formula	space group	system	functional	remark	result
ordered Hf₀.₅Zr₀.₅O₂	P1̄, No. 2	C dopant on a Zr site, an ordered alloy	r2SCAN meta-GGA	this charge state isn't settled	d_min(C–O), q = +4 1.29 angstrom; off-center displacement of C (charge state +4) 1.43 angstrom; d_min(C–O), q = +3 1.28 angstrom; off-center displacement of C (charge state +3) 1.38 angstrom; d_min(C–O), q = +1 1.28 angstrom; off-center displacement of C (charge state +1) 1.30 angstrom
Pb₂ZrTiO₆	R3m, No. 160	C dopant on a Ti site	r2SCAN meta-GGA	this charge state isn't settled	d_min(C–O), q = +2 1.28 angstrom; off-center displacement of C (charge state +2) 1.16 angstrom; d_min(C–O), q = 0 1.29 angstrom; off-center displacement of C (charge state 0) 1.04 angstrom; d_min(C–O), q = -2 1.40 angstrom; off-center displacement of C (charge state -2) 1.49 angstrom
monoclinic ZrO2	P21/c	C on Zr's site	r2SCAN meta-GGA	this charge state isn't settled	d_min(C–O), q = +4 1.27 angstrom; off-center displacement of C (charge state +4) 1.23 angstrom; d_min(C–O), q = +1 1.28 angstrom; off-center displacement of C (charge state +1) 1.31 angstrom
HfO₂	Pca2₁, No. 29	C dopant on an O site, on the 4a site with 4 Hf + 3 O neighbours at a mean 2.33 Å	DD-RSH-CAM	this charge state isn't settled	d_min(C–O), q = +6 1.35 angstrom; off-center displacement of C (charge state +6) 1.87 angstrom; d_min(C–O), q = +4 1.39 angstrom; off-center displacement of C (charge state +4) 1.43 angstrom; d_min(C–O), q = +3 1.38 angstrom; off-center displacement of C (charge state +3) 1.55 angstrom
cubic Sc2O3	Ia-3	interstitial C	HSE06 hybrid DFT	-	d_min(C–O), q = +4 1.27 angstrom; d_min(C–O), q = +2 1.30 angstrom; d_min(C–O), q = +1 1.39 angstrom; d_min(C–O), q = 0 1.46 angstrom
ferroelectric LiTaO3	R3c	C on O's site	DD-RSH-CAM	-	d_min(C–O), q = +4 1.27 angstrom; off-center displacement of C (charge state +4) 1.62 angstrom; d_min(C–Ta), q = -2 1.89 angstrom; off-center displacement of C (charge state -2) 0.13 angstrom